[r2SCAN] zinc hexafluorostannate (P-31c): Zn 3d orbital occupancy per atom = 10, normalized first moment of the occupied Zn 3d projected density of states about the VBM = -2.20 eV, Sn 5s orbital occupancy per atom = 0.5, normalized first moment of the occupied Sn 5s projected density of states about the VBM = -6.17 eV, Sn 5p orbital occupancy per atom = 0.6, normalized first moment of the occupied Sn 5p projected density of states about the VBM = -3.57 eV
[r2SCAN] Ca3Pd2Au2 (C2/m): bare Drude plasma energy = 4.72 eV, lowest principal unscreened plasma frequency = 4.12 eV, lowest plasmon energy ħω_pl = 8.70 eV, −ε1/ε2 at 633 nm = 0.86, opaque-surface solar absorptance α_sol = 40 %, visible light transmission (VLT) through a 10 nm film = 51 %
[r2SCAN] intermetallic Zr10Ga3Bi3 (P-62m): interband ε2 at 0.5 eV = 43, interband ε2 at 0.75 eV = 34, interband ε2 at 1 eV = 26, interband ε2 at 1.25 eV = 26, interband ε2 at 1.5 eV = 24, interband ε2 at 2 eV = 21
[r2SCAN+U] cobalt hydroxybromide (C2/m): me* along b = 34 mₑ